First-principles data

Formula & Functional & Remark & Result \\
\hline
cubic RuAl (111) deposited on tetragonal SrCu$_2$O$_2$ (100) & r2SCAN+rVV10 & this method failed a lab check: work of separation & interfacial work of separation 2.39 J/m2 \\
β-Ga$_2$O$_3$ (010) covered by HfN & r2SCAN with HSE06 band edges & this method failed its lab check & electron Schottky barrier 0.12 eV; hole Schottky barrier 4.07 eV \\
Ge (111) covered by PdGe & r2SCAN meta-GGA & - & energy per unit interface area 0.93 J/m2 \\
face-centered cubic Pt (100)/orthorhombic In$_4$Te$_3$ (010) contact & r2SCAN+rVV10 with HSE06 band edges & this method failed a lab check: a barrier's change between two metals on one substrate & electron Schottky barrier 0.20 eV; hole Schottky barrier 0.26 eV \\